Calculated properties

Crystal, Theory, Remark, Result
SiH2Cl2 adsorbed on Rh(211), rev-vdW-DF2, -, nearest surface Rh distance from adsorbate Cl 2.52 Å; r(Cl–Si) within the adsorbate 2.09 Å; r(Si–H) within the adsorbate 1.49 Å
AlCl3F adsorbate on the Al/Rh-terminated RhAl(110) facet, rev-vdW-DF2, "some starts fell apart, so it may be short-lived", nearest surface Rh distance from adsorbate Cl 2.60 Å; nearest surface Al distance from adsorbate F 1.95 Å; max. Al-Cl bond length (adsorbate) 2.18 Å; r(Al–F) within the adsorbate 1.75 Å